First-principles data

Q: What does DFT (PBEsol) give for CoC6N6H3 (space group P-31m)?
A: The cell volume per atom is 12.5 Å^3/atom.

Task: estimate the hybrid DFT (HSE06) result for Li2InScSSe3 (space group P1) (on the lattice of Li2InAlSSe3).
Answer: computed bandgap energy 3.35 eV

Q: What does WC give for MgFe3O4 (space group Pm-3m) (spins up-up-down)?
A: The electronic density of states near the Fermi level (within about 0.2 eV) is 1.178 states/eV per atom, the electron spin polarization in an energy window around EF is -7.34 %, the largest on-site spin moment is 3.360 μB and the relative energy ΔE (FM start = 0) is 188.8 meV per Fe atom.

Q: What does rVV10 give for Hf3AuN (space group Pm-3m)?
A: The wavenumber of the lowest-lying optical phonon at the Brillouin zone centre (negative if imaginary) is 79.18 1/cm.